r2SCAN meta-GGA run on Cd2Sn2S3Se (Cm) finished: bulk modulus = 51 GPa
DFT (PBEsol) run on ordered Sn0.125Ge0.25Si0.625 (Pmm2), biaxial ε_∥ = -2.4%, (100) plane finished: atomic volume = 21.5 Å³/atom
AM05 run on In3GaSb2As6 (P3m1) finished: electronic DOS in a window of about ±0.4 eV centered on the Fermi energy = 0.176 states/eV per atom
r2SCAN+D3(BJ) run on ScInSb2Se6 (Pm) finished: theoretical energy gap = 0.19 eV